Computed values

Crystal  Symmetry  Method  R at 589 nm [%]  Index of refraction n for 589 nm light  Imaginary part of the refractive index at 589 nm  Index of refraction n for 193 nm light  Imaginary part of the refractive index at 193 nm
TaCo3  P6_3/mmc  WC  61.38  4.852  4.002  1.129  2.688